With DFT (LDA), we obtain for tetragonal HgPbS2 [#115] (under an applied pressure of 0.5 GPa) a calculated minimum vertical band gap of 0.766 eV. Calculations on trigonal Ge9Si7 [#156] (+2.4% [0001] uniaxial strain) with hybrid DFT (HSE06) yield a calculated minimum vertical band gap of 1.066 eV, a strain energy of 7.210 meV/atom and a stress along the uniaxial loading direction (positive for tension) of 4.395 GPa. With hybrid DFT (HSE06), we obtain for cubic Mg6NPSb2 [#225] (in the Mg6NPBi2 lattice) a calculated minimum vertical band gap of 1.234 eV. With DFT (PBEsol), we obtain for Ga4AlAs5 [I-4m2] a calculated minimum vertical band gap of 0.670 eV. When Al0.2Ga0.8As (alloy, F-43m) is measured, the band gap is 1.7 eV (film, host layers of quantum well solar cell). With RS-DDH, we obtain for tetragonal strontium orthosilicate (Sr2SiO4) [#139] a calculated minimum vertical band gap of 7.056 eV. With hybrid DFT (HSE06), we obtain for Sr2BaBN3 [P4/mmm] a calculated minimum vertical band gap of 1.002 eV. Calculations on monoclinic At3Ca5P3Sr [#8] (under an applied pressure of 3 GPa) with hybrid DFT (HSE06) yield a calculated minimum vertical band gap of 2.613 eV. Calculations on orthorhombic GeSi5 [#44] (uniaxial [010] strain of -2.25%, laterally clamped) with SOGGA11-X yield a calculated minimum vertical band gap of 3.352 eV.